Computed values

1. BaVS3 [Pnma, No. 62]: DFT-r2SCAN electron mass (along c) 1.8 m_e, electron mass (along a) 2.5 m_e, electron mass (along b) 3.6 m_e
2. C10H10FeN12O2 [P2_1/c, No. 14]: r²SCAN+rVV10 electron mass (along b) 1.8 m_e, electron mass (at 7° from c) 1.8 m_e, electron mass (at 7° from the normal to the bc plane) 7.7 m_e
3. beta-GaSe [P6_3/mmc, No. 194]: r²SCAN+rVV10 electron mass (in the ab plane) 0.29 m_e, electron mass (along c) 0.45 m_e [measured: electron mass = 0.5 m_e (hexagonal, in the basal plane), electron mass = 1.6 m_e (hexagonal, along c)]
4. CsCaAsS4 [P21/m]: r²SCAN+rVV10 electron mass (along b) 0.48 m_e, electron mass (along [101]) 1.4 m_e, electron mass (at 20° from [10−1]) 3.0 m_e
5. C13H10BrN3O3 [P-1, No. 2]: r²SCAN+rVV10 electron mass (at 27° from b) 4.8 m_e, electron mass (at 36° from [1−11]) 6.1 m_e, electron mass (at 19° from [11−1]) 9.3 m_e
6. RbTeSe [C2, No. 5]: r²SCAN+rVV10 electron mass (along c) 0.26 m_e, electron mass (normal to the bc plane) 0.71 m_e, electron mass (along b) 1.6 m_e
7. KLuW2O8 [C2/c]: DFT-r2SCAN electron mass (at 20° from c) 1.9 m_e, electron mass (at 20° from the normal to the bc plane) 3.5 m_e, electron mass (along b) 44 m_e
8. C11H13ClN2O [P-1, No. 2]: r²SCAN+rVV10 electron mass (along a) 2.9 m_e, electron mass (at 15° from the normal to the ab plane) 25 m_e